Crystal & Space group & Case & Theory & Remark & Result \\
\hline
AuK₅As₂ & R3̄m, #166 & keeping the K₅AuP₂ lattice & TPSSh & - & calculated smallest direct gap 1.878 eV \\
ordered WSe₁.₅Te₀.₅ & P3m1, #156 & -1.5% isotropic strain within the (0001) plane & optB88-vdW & without LO-TO splitting & top optical phonon 293 cm⁻¹ \\
WMoKCs₃O₈ & P3m1, #156 & - & HSE & - & volume 22.7 Å³ per atom \\
Zn₂In & I4/mmm, #139 & - & AM05 & - & calculated band gap 0.00 eV \\